Computed values

Task: estimate the r2SCAN with semicore states result for a Ga atom (bonded to 4 O at 1.81 to 1.89 Å) in amorphous InGaZnO4 of low density (4.75 g/cm³) (defect-free, quenched sample 1) (remark: such values missed their lab check; a learned potential made the glass).
Answer: quadrupole coupling C_Q of ⁷¹Ga -16.7 MHz